Calculated properties

the reaction C2H2* → CHC* + H* on Ir(211) was studied in optB88-vdW//rev-vdW-DF2 (remark: not checked against measurements), where its surface reaction energy ΔE, each adsorbate in its own cell equals -0.29 eV.
the yttrium–rhenium neutral-atom pair in isolation (lowest electronic state found, relative to the separate atoms) was studied in scalar-relativistic Hartree-Fock (remark: not checked against measurements), where its interatomic potential at 0.35 Å equals 9878.9 eV, its interatomic potential at 0.4 Å equals 6792.3 eV, its interatomic potential at 0.45 Å equals 4777.1 eV, its interatomic potential at 0.5 Å equals 3378.8 eV, its interatomic potential at 0.6 Å equals 1781.4 eV and its interatomic potential at 0.7 Å equals 1020.5 eV.
Within r2SCAN, an interstitial helium atom in B31 nickel monosilicide (in the lowest form on its migration path) (remark: not checked against measurements) is found to have a minimum principal component of the elastic dipole tensor (positive = expansive) of 6.7 eV, an intermediate principal elastic dipole component (sign convention: positive = expansive) of 8.7 eV and a maximum eigenvalue of the elastic dipole tensor Pij (positive = expansive) of 8.8 eV.
A molybdenum substitutional on aluminum in alpha-alumina (R-3c) was studied in HSE06 (remark: a charge may not be stable), where its lowest value of q among the stable charge states equals -3 e.
An In atom (with a share of the trapped electrons; neighbours O at 2.20 and 2.35 Å; nearest metal Zn at 3.32 Å; 3.19 Å from the defect) at interstitial H (charge -1; as a hydroxyl; nearest metals Ga at 2.5 Å, Zn at 2.5 Å, Ga at 2.9 Å, Zn at 2.9 Å and Zn at 3.2 Å) in low-density amorphous InGaZnO4 (4.75 g/cm³) was studied in r2SCAN (remark: such values missed their lab check, which had only other elements; a learned potential made the glass; metals trap two of the electrons, and in HSE06 such forms are almost never as stable as charge +1; includes a lasting rearrangement of the glass), where its ¹¹⁵In NMR quadrupolar coupling parameter C_Q equals -325 MHz and its EFG asymmetry parameter η equals 0.84.
thermal ALD of WSi2 on the Si-terminated (112) face of WSi2 in its tetragonal structure (WCl6 pulse then SiH3N(CH3)2 pulse) (doses: 10 Pa for 2 s then 100 Pa for 10 s, with 5 s purges) was studied in a mean-field microkinetic model on RPBE//rev-vdW-DF2 (worse than guessing on published processes) (remark: this model missed its lab check; some by-products' volatility is assumed; saturation is unsure, as dense layers rebuild the surface; etching; that may be false, as this functional puts deposition too far uphill; etching may be this functional's error), where its net growth per cycle (GPC) of Si at 400 °C equals -4.2 atoms/nm² and its net growth per cycle (GPC) of W at 400 °C equals -2.1 atoms/nm².
gaseous Ru(dmae)2⁺ (doublet, cation of: bis(2-dimethylaminoethoxo)ruthenium) was studied in PBE0-D3(BJ)//ωB97X-D3(BJ) (remark: a ground state's spin is unsure), where its E_elec(S = 3/2) − E_elec(S = 1/2) equals -0.04 eV.
Hf(NMe2)4 adsorbed on amorphous HfO2 with 6.7 F per nm² (coverage 0.84 per nm², intact) was studied in HSE06-D3//r2SCAN+rVV10 (remark: not checked against measurements; one small patch, and a learned potential made the glass; the surface is metastable, as it has a lower form), where its electronic adsorption energy ΔE_ads, exothermic negative equals -2.92 eV.
Within r2SCAN, the self-trapped-hole peroxide state (q = +2) in a-In-Ga-Zn-O with In:Ga:Zn = 5:1:3 (remark: a learned potential made the glass; not checked against measurements, and a related check on crystals missed) is found to have a site-to-site spread (1σ) in the +2/0 transition level for sites at the top of the valence band of 0.12 eV and a σ[ε(+2/0) − Ev] across sites at the VBM of 0.17 eV.
A zirconium vacancy in tetragonal Zr2Si (dizirconium silicide) (I4/mcm) was studied in RPBE + defect scattering theory (remark: not checked against measurements; it's magnetic in only some functionals), where its isotropic average of the dilute-limit defect resistivity per at.% equals 77.9 μΩ cm per at.%.
the gas-phase dissociative ionization e⁻ + AlHMe → AlH⁺ + CH3 + 2 e⁻ was studied in CCSD(T)//ωB97X-D3(BJ) (remark: not checked against measurements), where its 0 K thermochemical limit for the reaction equals 10.20 eV.
Within r2SCAN+rVV10, MoO2Cl2 adsorbed on a full inhibitor layer of 2,2,6,6-tetramethyl-3,5-heptanedione (enol) (bound by Hthd + NH2* → C11H19O2* + NH3; 1.7 per nm²), less one molecule per cell, on amorphous Si3N4 with 4.3 NH2 and 4.3 NH per 100 Å² of surface (1.16 nm² cell) (remark: not checked against measurements; one patch of a glass that a learned potential made; the reference layer relaxed to a lower form; the slab has a lower form) is found to have a molecular ΔE_ads (negative for binding) of -1.08 eV.
Within ωB97X-D3(BJ), gaseous Co(acac)3 (name: tris(acetylacetonato)cobalt) is found to have an E_ZPE of 9.377 eV.
Within HSE06-D3//r2SCAN+rVV10, AlMe2Cl adsorbed on bare anatase TiO2(001) (coverage 0.78 per nm², intact) (remark: not checked against measurements; the real surface's reconstruction is left out; counts from the monomer, though the vapour can be largely dimers; at best metastable, as a reacted form is lower in r2SCAN+rVV10) is found to have an electronic adsorption energy ΔE_ads, exothermic negative of -3.35 eV.
Within r2SCAN (VASP), interstitial Au at the coherent twin boundary on (111) in Si (Fd-3m) (charge +1) (remark: not checked against measurements) is found to have a ΔE_seg, most favourable site in the fault, negative values favouring segregation of -0.147 eV.
a shorted capacitor of wurtzite Al0.75Y0.25N (0001) between N-ended NbN(111) electrodes (8 cation planes thick, ordered alloy with zigzag chains of the rarer cation, rock-salt NbN strained to fit the film, abrupt single-domain model, at the interface that the polarization points away from) was studied in r2SCAN+rVV10 (remark: not checked against measurements; the electrode is strained by up to 7.4%; an electrode reconstructed; the film reconstructed here), where its number of contacts per unit area between film Al and electrode Nb atoms equals 16.1 per nm², its minimum distance between Al in the film and Nb in the electrode equals 2.81 Å, its mean contact distance between the film's aluminum and the electrode's niobium atoms equals 3.12 Å, its number of contacts per unit area between film Y and electrode Nb atoms equals 21.5 per nm², its minimum distance between Y in the film and Nb in the electrode equals 3.58 Å and its mean contact distance between the film's yttrium and the electrode's niobium atoms equals 3.94 Å.